Within r2SCAN, cubic TiTaW4 in F-43m is found to have an energy of formation of 0.03 eV per atom.
Co3Ge in Fm-3m was studied in r2SCAN, where its energy of formation equals -0.04 eV per atom.
Within r2SCAN, orthorhombic MnAu2In in Pmmm is found to have an energy of formation of -0.24 eV per atom.
monoclinic Na5BiO5 in C2/m was studied in SevenNet-0 (machine-learned potential), where its energy of formation equals -1.40 eV per atom.
Within r2SCAN, orthorhombic ScZr2As in Cmcm is found to have an energy of formation of -0.81 eV per atom.
trigonal ordered IrAl0.5In0.5 in P-3m1 was studied in MACE-MPA-0 (machine-learned potential), where its energy of formation equals -0.45 eV per atom.
trigonal BaCaAg2As2 in P-3m1 was studied in PBEsol, where its energy of formation equals -0.78 eV per atom.
tetragonal YScTe in P4/nmm was studied in r2SCAN, where its energy of formation equals -1.02 eV per atom.
Within HSE06+D3(BJ), HfPt2S2Se4 in P3m1 (remark: doubtful: it includes the strain energy of another functional's geometry) is found to have an energy of formation of -0.86 eV per atom.
Within r2SCAN, tetragonal Ti4MoN5 in I4/mmm is found to have an energy of formation of -1.62 eV per atom.
Within r2SCAN, tetragonal Ti8MgPdZn2 in I4/mmm is found to have an energy of formation of -0.19 eV per atom.
monoclinic TiTa2Se4 in C2/m was studied in SCAN (remark: doubtful: it includes the strain energy of another functional's geometry), where its energy of formation equals -0.95 eV per atom.
Within PBEsol, tetragonal ordered Zr0.5Ti0.5S2 in I-4 is found to have an energy of formation of -1.12 eV per atom.
Within PBEsol, rhombohedral RbPrS2 in R-3m is found to have an energy of formation of -1.81 eV per atom.
Within WC, trigonal Zn6TeS5 in P31m (remark: doubtful: it includes the strain energy of another functional's geometry) is found to have an energy of formation of -0.73 eV per atom.
RhSn2 in Fm-3m was studied in MACE-MPA-0 (machine-learned potential), where its energy of formation equals -0.43 eV per atom.
Cs4Cu2PSb in Amm2 was studied in HSE06, where its energy of formation equals -0.37 eV per atom.
orthorhombic MnSnPb in Ima2 was studied in HSE06 (remark: doubtful), where its energy of formation equals 0.06 eV per atom.
Within r²SCAN+rVV10, hexagonal HfVSi in P-62m (remark: doubtful: it includes the strain energy of another functional's geometry) is found to have an energy of formation of -0.71 eV per atom.
Within PBEsol, Co3Ni7 in C2/m is found to have an energy of formation of 0.00 eV per atom.
rhombohedral In2Si5 in R-3m was studied in PET-OMat-S (machine-learned potential), where its energy of formation equals 0.40 eV per atom.
Sn4SeS3Te4 in Cm was studied in TM (remark: doubtful: it includes the strain energy of another functional's geometry), where its energy of formation equals -0.32 eV per atom.
rhombohedral YPdAu4 in R3m was studied in SevenNet-0 (machine-learned potential), where its energy of formation equals -0.53 eV per atom.
Zr2IrRh3 in R-3m was studied in LAK (remark: doubtful: it includes the strain energy of another functional's geometry), where its energy of formation equals -0.64 eV per atom.
Within RPA@r²SCAN, SO2 in I41/amd is found to have an energy of formation of 0.25 eV per atom.
Within r2SCAN, tetragonal FeGa4Al in I4/mcm (remark: doubtful: it includes the strain energy of another functional's geometry) is found to have an energy of formation of -0.05 eV per atom.
Within RPA@r²SCAN, tetragonal Ca2MnMoO6 in I4/m (remark: doubtful: it includes the strain energy of another functional's geometry) is found to have an energy of formation of -2.51 eV per atom.
Within PBEsol, tetragonal BeZn3Te4 in P-4m2 is found to have an energy of formation of -0.37 eV per atom.
Within PET-OMat-S (machine-learned potential), Y5CoAg4 in P4/mmm is found to have an energy of formation of -0.30 eV per atom.
tetragonal MgHg2Zn2Se5 in I-4m2 was studied in PBEsol, where its energy of formation equals -0.56 eV per atom.
C2H9N5S7 in P-1 was studied in HSE06+D3(BJ) (remark: doubtful: it includes the strain energy of another functional's geometry), where its energy of formation equals 0.05 eV per atom.
monoclinic Ba2Na4Sn2SeS5Te2 in Cm was studied in PET-OMat-S+D3(BJ) (machine-learned potential), where its energy of formation equals -1.19 eV per atom.